DFT results

r2SCAN molecular dynamics gives the recoil ejection of SiI from the surface of hydrogen-terminated silicon (100)-(2×1) with singly capped dimer atoms and 0.8 × 10¹⁴ cm⁻² of iodine in place of hydrogen (center-of-mass impulse on SiI along the outward normal, with its Si atom 2.29 Å below the highest atom and 3 Si-Si bonds to the substrate, cell area 1.18 nm², T = 0 K) (remark: not checked against measurements; it's so stretched that it may come apart) a residual outward E_trans of escaped SiI (est., E_recoil = 33 eV) of 21.70 eV and a residual outward E_trans of escaped SiI (est., E_recoil = 34.86 eV) of 24.29 eV.